PBEsol (partly with r2SCAN force constants) + T-matrix and Boltzmann transport predicts that Y replacing In in indium gallium zinc oxide [R3m, #160] (ordered host, 1×10²⁰ defects per cm³ in charge state 0) (remark: the same calculation in r2SCAN missed its lab check; the real, disordered material conducts heat much less well) has a lattice thermal conductivity along the c axis at room temperature of 16.4 W/m-K.
PBEsol (partly with r2SCAN force constants) + T-matrix and Boltzmann transport gives the B interstitial in wurtzite gallium nitride (defects of charge +1 at 1×10²⁰ cm⁻³, no scattering by free electrons or holes, mean over crystal directions) (remark: the same calculation in r2SCAN missed its lab check on dopants that give free carriers; the defect's scattering is probably a little low) a κph at room temperature for a 20 nm phonon-boundary scattering length of 15.3 W/m-K, a κph at room temperature for a 100 nm phonon-boundary scattering length of 32.7 W/m-K and a κph at room temperature for a 1000 nm phonon-boundary scattering length of 61.4 W/m-K.
r2SCAN + T-matrix and Boltzmann transport predicts that the Cr interstitial in wurtzite aluminum nitride [P6_3mc, #186] (defect conc. 1E20/cm3, q = +3, 3 unpaired e⁻, excl. free-carrier scattering) (remark: this method missed its lab check on dopants that give free carriers; the defect's scattering is probably a little low; leaves out scattering by the defect's spin or reorientation) has an in-plane (⊥ c) lattice thermal conductivity at room temperature of 150 W/m-K and a lattice thermal conductivity along the c axis at room temperature of 127 W/m-K.
PBEsol (partly with r2SCAN force constants) + T-matrix and Boltzmann transport predicts that the F interstitial in diamond (carbon) (q = -1, defect density 1×10²⁰ cm⁻³, without phonon-carrier scattering) (remark: the same calculation in r2SCAN missed its lab check on dopants that give free carriers; may not be converged in the phonon mesh; from a small supercell, whose images affect the defect strongly; rough, as an atom is too loosely held to be harmonic) has a LTC at room temperature with the defect modelled as massless and altering only the interatomic force constants of 722 W/m-K.
PBEsol (partly with r2SCAN force constants) + T-matrix and Boltzmann transport predicts that Ti replacing C in 3C-silicon carbide [F-43m, #216] (q = +1, S = 1/2, Ti displaced into an interstitial-vacancy-like configuration, without electron-phonon scattering) (remark: the same calculation in r2SCAN missed its lab check on dopants that give free carriers; the defect's scattering is probably a little low; leaves out scattering by the defect's spin or reorientation; may not be converged in the phonon mesh; from a small supercell, whose images affect the defect strongly; sensitive to a small gap between the defect's levels) has a phononic thermal conductivity at room temperature with 1 × 10¹⁷ defects per cubic centimeter of 480 W/m-K, a lattice thermal conductivity at room temperature for a defect concentration of 1 × 10¹⁸ cm⁻³ of 458 W/m-K, a lattice thermal conductivity at room temperature for a defect concentration of 1 × 10¹⁹ cm⁻³ of 343 W/m-K and a lattice contribution to the thermal conductivity at room temperature with 1 × 10²⁰ defects per cm³ of 172 W/m-K.
HSE06 (partly with r2SCAN force constants) + T-matrix and Boltzmann transport predicts that the P interstitial in alpha-aluminum oxide [R-3c, #167] (q = -1, defect density 1×10²⁰ cm⁻³, without phonon-carrier scattering) (remark: the same calculation in r2SCAN missed its lab check on dopants that give free carriers; the defect's scattering is probably a little low) has an in-plane (⊥ c) lattice thermal conductivity at room temperature of 23.0 W/m-K and a lattice thermal conductivity along the c axis at room temperature of 23.8 W/m-K.
r2SCAN + T-matrix and Boltzmann transport gives Mo on Ga's site in β-Ga2O3 [C2/m] (tetrahedral Ga site, charge +1, 2 unpaired electrons, no free-carrier scattering, 1e20 defects/cm³, averaged over directions) (remark: this method missed its lab check on dopants that give free carriers; leaves out scattering by the defect's spin or reorientation) a lattice thermal conductivity κL at room temperature in the mass-only approximation for defect scattering of 18.4 W/m-K.
PBEsol (partly with r2SCAN force constants) + T-matrix and Boltzmann transport predicts that B replacing In in bixbyite indium(III) oxide [Ia-3, #206] (In site with C2 symmetry, +2 charge state, B off-center, free-carrier scattering neglected, defect concentration 1×10²⁰ cm⁻³) (remark: the same calculation in r2SCAN missed its lab check on dopants that give free carriers) has a lattice thermal conductivity κL at room temperature in the mass-only approximation for defect scattering of 12.2 W/m-K.
r2SCAN + T-matrix and Boltzmann transport gives Ag on Ge's site in zinc-blende GeSi [F-43m] (ordered model, charge -1, no free-carrier scattering) (remark: this method missed its lab check on dopants that give free carriers; rough, as it's largely extrapolated to long waves; rough, as its electronic state depends on the k-points; the real, disordered material conducts heat much less well; sensitive to a small gap between the defect's levels) a phonon heat conductivity for 1 × 10²¹ defects per cubic centimeter at room temperature of 9.54 W/m-K.
HSE06 (partly with r2SCAN force constants) + T-matrix and Boltzmann transport predicts that Ta replacing In in hexagonal indium nitride (q = +2, defect density 1×10²⁰ cm⁻³, without phonon-carrier scattering) (remark: the same calculation in r2SCAN missed its lab check on dopants that give free carriers; the defect's scattering is probably a little low; from a small supercell, whose images affect the defect strongly) has an in-plane (⊥ c) lattice thermal conductivity at room temperature of 75.2 W/m-K and a lattice thermal conductivity along the c axis at room temperature of 77.7 W/m-K.
r2SCAN + T-matrix and Boltzmann transport predicts that Na on Ge's site in diamond-cubic Ge [Fd-3m] (charge -3, Na relaxed off the site, like an interstitial beside a vacancy, no free-carrier scattering, 1e20 defects/cm³) (remark: this method missed its lab check on dopants that give free carriers; rough, as an atom is too loosely held to be harmonic) has a lattice thermal conductivity κL at room temperature in the mass-only approximation for defect scattering of 53.7 W/m-K and a phonon thermal conductivity at room temperature with defect-induced force-constant changes but no mass difference of 23.6 W/m-K.
HSE06 (partly with r2SCAN force constants) + T-matrix and Boltzmann transport gives Hf on Si's site in β-Si3N4 [P63/m] (charge -2, no free-carrier scattering, averaged over directions) (remark: the same calculation in r2SCAN missed its lab check on dopants that give free carriers; the defect's scattering is probably a little low; this method makes the pure crystal's conductivity far too high) a phononic thermal conductivity at room temperature with 1 × 10¹⁷ defects per cubic centimeter of 202 W/m-K, a lattice thermal conductivity at room temperature for a defect concentration of 1 × 10¹⁸ cm⁻³ of 187 W/m-K, a lattice thermal conductivity at room temperature for a defect concentration of 1 × 10¹⁹ cm⁻³ of 126 W/m-K and a lattice contribution to the thermal conductivity at room temperature with 1 × 10²⁰ defects per cm³ of 47.9 W/m-K.
HSE06 (partly with r2SCAN force constants) + T-matrix and Boltzmann transport predicts that Au on Ga's site in zinc-blende GaAs [F-43m] (neutral, 2 unpaired electrons, 1e20 defects/cm³) (remark: the same calculation in r2SCAN missed its lab check; leaves out scattering by the defect's spin or reorientation; rough, as its electronic state depends on the k-points) has a κph at room temperature for a 20 nm phonon-boundary scattering length of 5.23 W/m-K, a κph at room temperature for a 100 nm phonon-boundary scattering length of 8.96 W/m-K and a κph at room temperature for a 1000 nm phonon-boundary scattering length of 12.5 W/m-K.
r2SCAN + T-matrix and Boltzmann transport gives the Mg interstitial in wurtzite zinc oxide (defects of charge +2 at 1×10²⁰ cm⁻³, no scattering by free electrons or holes, mean over crystal directions) (remark: this method missed its lab check on dopants that give free carriers; the defect's scattering is probably a little low; rough, as an atom is too loosely held to be harmonic) a LTC at room temperature with the defect modelled as massless and altering only the interatomic force constants of 26.3 W/m-K.
HSE06 (partly with r2SCAN force constants) + T-matrix and Boltzmann transport gives W on Ge's site in rutile GeO2 [P42/mnm] (charge +1, 1 unpaired electron, no free-carrier scattering, 1e20 defects/cm³, averaged over directions) (remark: the same calculation in r2SCAN missed its lab check on dopants that give free carriers; leaves out scattering by the defect's spin or reorientation) a lattice thermal conductivity κL at room temperature in the mass-only approximation for defect scattering of 40.8 W/m-K.
HSE06 (partly with r2SCAN force constants) + T-matrix and Boltzmann transport predicts that P replacing O in baddeleyite-type hafnia (O site with CN = 3, charge q = +1, P off-site after optimization, akin to a close interstitial–vacancy pair, carrier scattering excluded, defect conc. 1E20/cm³, unit cell with a < b < c) (remark: the same calculation in r2SCAN missed its lab check on dopants that give free carriers; the defect's scattering is probably a little low; the host's anharmonic force constants fit less well than usual) has a κL along a at room temperature of 10.5 W/m-K, a κph (∥ b, T = 300 K) of 10.9 W/m-K and a κph (⊥ ab, T = 300 K) of 9.06 W/m-K.
PBEsol (partly with r2SCAN force constants) + T-matrix and Boltzmann transport gives C replacing O in rutile tin dioxide [P4_2/mnm, #136] (charge state -1, 1 unpaired electron, free-carrier scattering neglected, directionally averaged) (remark: the same calculation in r2SCAN missed its lab check on dopants that give free carriers; the defect's scattering is probably a little low; leaves out scattering by the defect's spin or reorientation) a phononic thermal conductivity at room temperature with 1 × 10¹⁷ defects per cubic centimeter of 38.4 W/m-K, a lattice thermal conductivity at room temperature for a defect concentration of 1 × 10¹⁸ cm⁻³ of 38.3 W/m-K, a lattice thermal conductivity at room temperature for a defect concentration of 1 × 10¹⁹ cm⁻³ of 37.9 W/m-K, a lattice contribution to the thermal conductivity at room temperature with 1 × 10²⁰ defects per cm³ of 34.5 W/m-K and a phonon heat conductivity for 1 × 10²¹ defects per cubic centimeter at room temperature of 22.0 W/m-K.
HSE06 (partly with r2SCAN force constants) + T-matrix and Boltzmann transport predicts that interstitial N in wurtzite BeO [P63mc] (charge -1, no free-carrier scattering, 1e20 defects/cm³, averaged over directions) (remark: the same calculation in r2SCAN missed its lab check on dopants that give free carriers; the defect's scattering is probably a little low) has a κph at room temperature for a 20 nm phonon-boundary scattering length of 42.0 W/m-K, a κph at room temperature for a 100 nm phonon-boundary scattering length of 84.4 W/m-K and a κph at room temperature for a 1000 nm phonon-boundary scattering length of 129 W/m-K.
HSE06 (partly with r2SCAN force constants) + T-matrix and Boltzmann transport gives Fe replacing Zr in monoclinic zirconium dioxide [P2_1/c, #14] (charge -1, 5 unpaired electrons, no free-carrier scattering, 1×10²⁰ defects/cm³, axes a < b < c) (remark: the same calculation in r2SCAN missed its lab check on dopants that give free carriers; the defect's scattering is probably a little low; leaves out scattering by the defect's spin or reorientation; the host's anharmonic force constants fit less well than usual) a κL along a at room temperature of 9.27 W/m-K, a κph (∥ b, T = 300 K) of 9.99 W/m-K and a κph (⊥ ab, T = 300 K) of 8.25 W/m-K.
HSE06 (partly with r2SCAN force constants) + T-matrix and Boltzmann transport gives the B interstitial in zinc-blende indium arsenide (q = +1, defect density 1×10²⁰ cm⁻³, without phonon-carrier scattering) (remark: the same calculation in r2SCAN missed its lab check on dopants that give free carriers; the defect's scattering is probably a little low; from a small supercell, whose images affect the defect strongly) a LTC at room temperature with the defect modelled as massless and altering only the interatomic force constants of 11.8 W/m-K.
PBEsol (partly with r2SCAN force constants) + T-matrix and Boltzmann transport predicts that N replacing Sb in aluminum antimonide [F-43m, #216] (net charge -1, 1 unpaired e⁻, 1E20 defects/cc, free-carrier scattering omitted) (remark: the same calculation in r2SCAN missed its lab check on dopants that give free carriers; the defect's scattering is probably a little low; leaves out scattering by the defect's spin or reorientation) has a phonon thermal conductivity at room temperature with defect-induced force-constant changes but no mass difference of 22.1 W/m-K.